First-principles data

crystal	symmetry	theory	remark	result
MoPt2-type CrNi2	Immm	r2SCAN	-	incompressibility 258 GPa
CuLuSe2	R-3m	optPBE-vdW	-	calculated E_gap 1.57 eV
Pd7V	I4/mmm	PET-OMAD-S (machine-learned potential)	without LO-TO splitting	ω_max(Γ) 238 cm-1
Hg2Mg3S4Se	R3m	PBEsol	without LO-TO splitting	ω_max(Γ) 360 cm-1